DFT results

CaO2 [#63] | HSE | largest Ca–ligand distance in the first coordination shell: 2.415 Å
CaIn2O4 [#63], +0.5% (100) biaxial strain | HSE | largest Ca–ligand distance in the first coordination shell: 2.489 Å | strain along the (100) plane normal: -0.270 %
ordered Sr0.2Ca0.8O [#12], -0.8% (001) biaxial strain | r²SCAN | largest Ca–ligand distance in the first coordination shell: 2.492 Å | strain along the (001) plane normal: 0.467 %
ordered Sr0.5Ca0.5N2 [#5], +1% uniaxial deformation along [010] | r²SCAN | largest Ca–ligand distance in the first coordination shell: 2.804 Å | mean lateral strain ε_lat: -0.356 %